Calculated properties

Hf0.619Cr0.381Se2 [P-3m1], random alloy; r2SCAN+rVV10; volume 23 Å³/atom
α-CaSiO₃ [C2/c], point defect Siᵢ; r2SCAN with HSE06 band edges (remark: further charges may be stable); emission width at 300 K (hole capture at charge 0) 0.86 eV
CdHgTe₂ [P3m1], (10-10) facet, top layer a half-occupied layer of HgTe, then CdTe, from the bulk band edges; r2SCAN+rVV10; electron affinity 5.0 eV
IrSiS [P21/c], N on S's site; r2SCAN with HSE06 band edges; transition level above valence band (0/-1) 0.22 eV; transition level below conduction band (0/-1) 1.59 eV
Cu₂O [Pn-3m], point defect Hᵢ; r2SCAN with HSE06 band edges; transition level above valence band (0/-1) 1.70 eV; transition level below conduction band (0/-1) 0.33 eV
Mo2Cu3Ga8 [I-43d], (110) surface, ending in Ga over Mo; r2SCAN; work function 4.3 eV
beta-Sr2SiO4 [P21/c], Al on Si's site, in the growth that favours it most; r2SCAN with HSE06 band edges; formation energy with Fermi level in mid gap -0.67 eV
rutile GeO₂ [P4₂/mnm], Al_Ge-F_O; HSE06; net spin moment (charge 0) 0 μB